Computed values

VCrN2 (space group P63/mmc)
functional: PET-OMat-S (machine-learned potential)
formation energy: -0.90 eV per atom

monoclinic PbGe₃S₄ (space group #6)
functional: optB88-vdW
formation energy: -0.53 eV per atom

h-BN (space group P63/mmc)
functional: SevenNet-l3i5 (machine-learned potential)
remark: doubtful: it includes the strain energy of another functional's geometry
formation energy: -1.30 eV per atom
experiment: formation enthalpy -254.4 kJ/mol (hexagonal, 298 K)

triclinic K₄Co₃O₅ (space group #2)
functional: PBE+U
formation energy: -1.38 eV per atom

Hf8Si7Ge (space group C2/m)
functional: PBEsol
formation energy: -0.54 eV per atom

HfVC (space group Pnma)
functional: PBE
formation energy: -0.45 eV per atom

Nb8AsP7 (space group C2)
functional: PBEsol
remark: doubtful: it includes the strain energy of another functional's geometry
formation energy: -1.03 eV per atom

tetragonal Pb₂NbZrO₆ (space group #123)
functional: PBEsol
formation energy: -2.27 eV per atom